PBE+D3(BJ) run on BiSbTe3 (P2/m), sheet, 1 layer (remark: doubtful) finished: cleavage energy = 0.41 J/m²
PET-OMAD-S+D3(BJ) (machine-learned potential) run on BiSbSe3 (R3m) finished: volume = 25.7 Å³ per atom
rev-vdW-DF2 run on Ge2SbGaTe5 (P3m1), Cd replacing Ga (Cd_Ga), 1 out of 4 finished: lattice constant a = 4.209 Å, lattice constant c = 16.72 Å, mean distance from the doped site to its 6 nearest neighbours = 3.004 Å, change in volume per atom = 0.756 %
PBEsol run on AlB2-type chromium diboride(11-20), 7.4 Å thick film finished: surface energy = 2.82 J/m²